Calculated properties

GAM run on ordered GaAs0.375Sb0.625 (Pm), neutral vacancy on the Sb sublattice (site 1 of 5), calculated in a cell of 32 atoms (remark: doubtful: a label or description may not fit the structure that was computed) finished: mean density of states in a window of roughly ±0.4 eV centred on EF = 0.233 states/eV per atom
GGA-PBEsol run on Co2PdNi (P-6m2) (remark: without LO-TO splitting) finished: highest optical phonon frequency at Γ = 293 1/cm
HSE run on ScZn3AlO6 (R3m), In substituting for Zn (site 2 of 3), 1 in 12 finished: computed largest energy gap near the Fermi level = 3.107 eV, computed energy gap between occupied and unoccupied states = 0.000 eV
HSE run on Cr2O3, (010) film, about 8 Å thick (remark: not the ground state) finished: computed electronic band gap = 2.67 eV
HSE run on V2Pt (Fmmm), (001) surface plane, 5.9-Å-thick slab finished: mean density of states in a window of roughly ±0.2 eV centred on EF = 0.814 states/eV per atom
OFR2 run on Ti2VPd8 (C2/m) (remark: doubtful: it includes the strain energy of another functional's geometry) finished: E_f = -0.47 eV/atom
optPBE-vdW run on AuCu2GaTe4 (I-42m), neutral Au self-interstitial, calculated in a cell of 32 atoms finished: mean density of states in a window of roughly ±0.4 eV centred on EF = 0.475 states/eV per atom
HSE run on InAl6P7 (I-4m2), neutral P vacancy (site 3 of 4), 28-atom cell, from the pure elements (remark: doubtful: it includes the strain energy of another functional's geometry) finished: formation energy = 4.52 eV